DFT results

Zr2Nb2C3 in C2/m by r2SCAN => elongation of the equilibrium shape 1.02, flatness of the equilibrium shape 1.05, share of the equilibrium shape on its main form of face 58 %, mean surface energy of the equilibrium shape 2.142 J/m², formation energy of a 5 nm particle -0.576 eV per atom, sphericity of the equilibrium shape 0.85
ZrMoN in P4/nmm by r2SCAN => elongation of the equilibrium shape 1, flatness of the equilibrium shape 1.401, share of the equilibrium shape on its main form of face 54 %, mean surface energy of the equilibrium shape 1.86 J/m², formation energy of a 5 nm particle -1.043 eV per atom, sphericity of the equilibrium shape 0.81
orthorhombic Zr3PbO in Cmcm by r2SCAN => elongation of the equilibrium shape 1.21, flatness of the equilibrium shape 1.08, share of the equilibrium shape on its main form of face 45 %, mean surface energy of the equilibrium shape 1.181 J/m², formation energy of a 5 nm particle -1.074 eV per atom, sphericity of the equilibrium shape 0.92
rhombohedral LaCrO3 in R-3c by r2SCAN => elongation of the equilibrium shape 1, flatness of the equilibrium shape 1.035, share of the equilibrium shape on its main form of face 48 %, mean surface energy of the equilibrium shape 1.50 J/m², formation energy of a 5 nm particle -3.042 eV per atom, sphericity of the equilibrium shape 0.92
monoclinic Hf6N5 in C2/m by r2SCAN => elongation of the equilibrium shape 1.02, flatness of the equilibrium shape 1.01, share of the equilibrium shape on its main form of face 66 %, mean surface energy of the equilibrium shape 1.685 J/m², formation energy of a 5 nm particle -1.577 eV per atom, sphericity of the equilibrium shape 0.82
4H-BaMnO3 in P63/mmc by r2SCAN => elongation of the equilibrium shape 1.26, flatness of the equilibrium shape 1, share of the equilibrium shape on its main form of face 48 %, mean surface energy of the equilibrium shape 1.06 J/m², formation energy of a 5 nm particle -2.500 eV per atom, sphericity of the equilibrium shape 0.93
hollandite-type MnO2 by r2SCAN+U => elongation of the equilibrium shape 1.635, flatness of the equilibrium shape 1, share of the equilibrium shape on its main form of face 38 %, mean surface energy of the equilibrium shape 1.16 J/m², formation energy of a 5 nm particle -1.720 eV per atom, sphericity of the equilibrium shape 0.90
ScTiN2 in R-3m by r2SCAN => elongation of the equilibrium shape 1.01, flatness of the equilibrium shape 1, share of the equilibrium shape on its main form of face 100 %, mean surface energy of the equilibrium shape 1.41 J/m², formation energy of a 5 nm particle -1.931 eV per atom, sphericity of the equilibrium shape 0.81
orthorhombic Hf3Co2Si3 in Cmcm by r2SCAN => elongation of the equilibrium shape 1.05, flatness of the equilibrium shape 1.15, share of the equilibrium shape on its main form of face 18 %, mean surface energy of the equilibrium shape 2.236 J/m², formation energy of a 5 nm particle -0.552 eV per atom, sphericity of the equilibrium shape 0.95
cubic Gd3CdO in Pm-3m by r2SCAN => elongation of the equilibrium shape 1, flatness of the equilibrium shape 1, mean surface energy of the equilibrium shape 1.015 J/m², formation energy of a 5 nm particle -1.191 eV per atom, sphericity of the equilibrium shape 0.96
orthorhombic Y5Si4 in Pnma by r2SCAN => elongation of the equilibrium shape 1.06, flatness of the equilibrium shape 1.06, share of the equilibrium shape on its main form of face 26 %, mean surface energy of the equilibrium shape 1.19 J/m², formation energy of a 5 nm particle -0.619 eV per atom, sphericity of the equilibrium shape 0.96
stannite Cu2HgSiTe4 in I-42m by r2SCAN => elongation of the equilibrium shape 1, flatness of the equilibrium shape 1.22, share of the equilibrium shape on its main form of face 40 %, mean surface energy of the equilibrium shape 0.36 J/m², formation energy of a 5 nm particle -0.070 eV per atom, sphericity of the equilibrium shape 0.93
orthorhombic ScTi2Sn in Cmcm by r2SCAN => elongation of the equilibrium shape 1, flatness of the equilibrium shape 1.795, share of the equilibrium shape on its main form of face 42 %, mean surface energy of the equilibrium shape 1.31 J/m², formation energy of a 5 nm particle -0.210 eV per atom, sphericity of the equilibrium shape 0.86
orthorhombic Sc4CoAs in Pnma by r2SCAN => elongation of the equilibrium shape 1.04, flatness of the equilibrium shape 1.026, share of the equilibrium shape on its main form of face 23 %, mean surface energy of the equilibrium shape 1.26 J/m², formation energy of a 5 nm particle -0.430 eV per atom, sphericity of the equilibrium shape 0.96
orthorhombic SbSi4Te5 in Immm by r2SCAN+rVV10 (remark: with most of the surface rearranged) => elongation of the equilibrium shape 1.03, flatness of the equilibrium shape 1.407, share of the equilibrium shape on its main form of face 38 %, mean surface energy of the equilibrium shape 0.26 J/m², formation energy of a 5 nm particle 0.290 eV per atom, sphericity of the equilibrium shape 0.93
tetragonal RbNbO(AsO4)Cl in P4/nmm by r2SCAN+rVV10 (remark: with most of the surface rearranged) => elongation of the equilibrium shape 1, flatness of the equilibrium shape 2.09, share of the equilibrium shape on its main form of face 42 %, mean surface energy of the equilibrium shape 0.49 J/m², formation energy of a 5 nm particle -2.073 eV per atom, sphericity of the equilibrium shape 0.82
cubic SnGe7 in P-43m by r2SCAN+rVV10 => elongation of the equilibrium shape 1, flatness of the equilibrium shape 1, mean surface energy of the equilibrium shape 1.121 J/m², formation energy of a 5 nm particle 0.241 eV per atom, sphericity of the equilibrium shape 0.98
PmCd2Sn in P4/mmm by r2SCAN+rVV10 => elongation of the equilibrium shape 1, flatness of the equilibrium shape 1.178, share of the equilibrium shape on its main form of face 35 %, mean surface energy of the equilibrium shape 1.09 J/m², formation energy of a 5 nm particle -0.313 eV per atom, sphericity of the equilibrium shape 0.96
B27-TiB by r2SCAN => elongation of the equilibrium shape 1.06, flatness of the equilibrium shape 1.01, share of the equilibrium shape on its main form of face 24 %, mean surface energy of the equilibrium shape 3.059 J/m², formation energy of a 5 nm particle -0.637 eV per atom, sphericity of the equilibrium shape 0.95
YZr2Sn in Cmcm by r2SCAN => elongation of the equilibrium shape 1.01, flatness of the equilibrium shape 1.72, share of the equilibrium shape on its main form of face 40 %, mean surface energy of the equilibrium shape 1.20 J/m², formation energy of a 5 nm particle -0.276 eV per atom, sphericity of the equilibrium shape 0.87
YB4 in P4/mbm by r2SCAN => elongation of the equilibrium shape 1, flatness of the equilibrium shape 1.084, mean surface energy of the equilibrium shape 2.09 J/m², formation energy of a 5 nm particle -0.490 eV per atom, sphericity of the equilibrium shape 0.93
HfZrN2 in R-3m by r2SCAN => elongation of the equilibrium shape 1, flatness of the equilibrium shape 1, share of the equilibrium shape on its main form of face 99 %, mean surface energy of the equilibrium shape 1.62 J/m², formation energy of a 5 nm particle -1.742 eV per atom
hexagonal Y5Pt3 in P63/mcm by r2SCAN => elongation of the equilibrium shape 1, flatness of the equilibrium shape 1.279, share of the equilibrium shape on its main form of face 28 %, mean surface energy of the equilibrium shape 1.08 J/m², formation energy of a 5 nm particle -0.848 eV per atom, sphericity of the equilibrium shape 0.97
rhombohedral Pt2Te3 in R-3m by r2SCAN+D4 => elongation of the equilibrium shape 1, flatness of the equilibrium shape 3.8, share of the equilibrium shape on its main form of face 63 %, mean surface energy of the equilibrium shape 0.45 J/m², formation energy of a 5 nm particle -0.305 eV per atom, sphericity of the equilibrium shape 0.69
cubic Mn23B6 in Fm-3m by r2SCAN => elongation of the equilibrium shape 1, flatness of the equilibrium shape 1, mean surface energy of the equilibrium shape 2.07 J/m², formation energy of a 5 nm particle 0.029 eV per atom, sphericity of the equilibrium shape 0.96, share of the equilibrium shape on {100} 0.0 %
orthorhombic YVO3 by r2SCAN+rVV10 => elongation of the equilibrium shape 1.022, flatness of the equilibrium shape 1.05, mean surface energy of the equilibrium shape 1.77 J/m², formation energy of a 5 nm particle -3.208 eV per atom, sphericity of the equilibrium shape 0.94
rhombohedral Ti5Sn2C3 in R-3m by r2SCAN+rVV10 => elongation of the equilibrium shape 1.17, flatness of the equilibrium shape 1, share of the equilibrium shape on its main form of face 39 %, mean surface energy of the equilibrium shape 2.10 J/m², formation energy of a 5 nm particle -0.655 eV per atom, sphericity of the equilibrium shape 0.92
orthorhombic EuAuIn2 in Cmcm by r2SCAN => elongation of the equilibrium shape 1.09, flatness of the equilibrium shape 1.06, share of the equilibrium shape on its main form of face 30 %, mean surface energy of the equilibrium shape 0.778 J/m², formation energy of a 5 nm particle -0.505 eV per atom, sphericity of the equilibrium shape 0.96
monoclinic HfTi5N6 in C2/m by r2SCAN+rVV10 => elongation of the equilibrium shape 1, flatness of the equilibrium shape 1, mean surface energy of the equilibrium shape 1.805 J/m², formation energy of a 5 nm particle -1.835 eV per atom, sphericity of the equilibrium shape 0.81
monoclinic CoGa2F9 in C2/m by r2SCAN => elongation of the equilibrium shape 1.05, flatness of the equilibrium shape 1.22, mean surface energy of the equilibrium shape 0.623 J/m², formation energy of a 5 nm particle -2.546 eV per atom
stannite CuZn2GaSe4 in I-42m by r2SCAN+rVV10 => elongation of the equilibrium shape 1.04, flatness of the equilibrium shape 1, share of the equilibrium shape on its main form of face 56.7 %, mean surface energy of the equilibrium shape 0.58 J/m², formation energy of a 5 nm particle -0.584 eV per atom, sphericity of the equilibrium shape 0.92
beta-Ni2As2O7 in C2/m by r2SCAN+U => elongation of the equilibrium shape 1.337, flatness of the equilibrium shape 1.11, share of the equilibrium shape on its main form of face 42 %, mean surface energy of the equilibrium shape 0.77 J/m², formation energy of a 5 nm particle -1.307 eV per atom, sphericity of the equilibrium shape 0.91